First-principles data

A carbon interstitial in Ir-Pt compound IrPt4 (R-3m, No. 166) was studied in r2SCAN meta-GGA, where its binding energy of one added C atom equals -1.67 eV, its volume that one added C atom takes up equals 11.0 Å³ and its change of the cell's net moment with one C atom added equals 0.00 μB.